Calculated properties

## wurtzite GaN (P63mc), Rh_i defect, charge +1, spin 1, about C3v symmetry, nucleus: Ga with 4 N at 1.92 to 1.94 Å, 4.12 Å from the atom with the most spin, mean of 3 alike
DD-PBE0 on HSE06 geometries results
remark: the isotropic part lacks core polarization
isotropic hf interaction constant a of ⁶⁹Ga: 83.1 MHz
axial hyperfine coupling constant b of ⁶⁹Ga (with A∥ = a + 2b): 5.30 MHz

## monoclinic Ga2O3, Os_Ga defect, charge +1, spin 1, on the Ga site with 6 O at a mean 2.00 Å, about Cs symmetry, nucleus: Ga with 6 O at 1.91 to 2.16 Å, 3.14 Å from the atom with the most spin, mean of 2 alike
HSE06 results
remark: the isotropic part lacks core polarization
isotropic hf interaction constant a of ⁶⁹Ga: 40.9 MHz
axial hyperfine coupling constant b of ⁶⁹Ga (with A∥ = a + 2b): 1.47 MHz

## zinc-blende GaAs (F-43m), C on As's site next to Ga on As's site, charge 0, spin 1/2, about Cs symmetry, nucleus: Ga with 3 As at 2.41 to 2.48 Å and 1 Ga at 2.52 Å, 2.52 Å from the atom with the most spin, mean of 2 alike
r2SCAN on HSE06 geometries results
remark: probably depends on the cell's size; the isotropic part lacks core polarization; in a test radical the isotropic part was over 25% off the all-electron value
isotropic hf interaction constant a of ⁶⁹Ga: 139 MHz
axial hyperfine coupling constant b of ⁶⁹Ga (with A∥ = a + 2b): 41.9 MHz